- CoPtSe4 [P2/m, monoclinic], -1.5% uniaxial strain along [010]: DFT (LDA) DOS within ~0.2 eV of E_F 0.374 states/eV per atom
- D022 VPt3: r2SCAN+SOC DOS within ~0.2 eV of E_F 0.781 states/eV per atom, maximum local spin moment 1.288 μB, maximum on-site orbital magnetic moment (absolute value) 0.058 μB; vs measured: VPt3 (phase not stated): ordered moment = 1 μB (for V, 1.7 K, atomically ordered)
- Ta3Mn2Fe [P4/mmm, tetragonal]: DFT (LDA) DOS within ~0.2 eV of E_F 0.615 states/eV per atom, spin polarisation near the Fermi level 41.22 %, maximum local spin moment 0.673 μB
- Ta2NbSi [Ama2], +1% biaxial strain in the (010) plane: WC DOS within ~0.2 eV of E_F 1.104 states/eV per atom, ΔE vs. the undeformed cell 2.834 meV atom⁻¹, average in-plane stress (σ_xx + σ_yy)/2 (tensile > 0) 3.018 GPa